Simulation summary

According to r²SCAN+rVV10, Ag2HgSiTeS3 in Cm, #8 has a me* of 0.21 m0.
At the r2SCAN meta-GGA level, K10Be4O9 in P-1, #2 shows a me* of 0.48 m0.
At the r2SCAN meta-GGA level, Tl3Al7S12 in P2_1, #4 shows a me* of 2.20 m0.
According to r2SCAN meta-GGA, BaNb2O6 (barium metaniobate) in Pbam, #55 has a me* of 1.20 m0.